DFT results

Compound & Symmetry & Functional & Theoretical energy gap [eV] \\
\hline
TiAuAl₂ & P4/mmm & HSE06 & 0.00 \\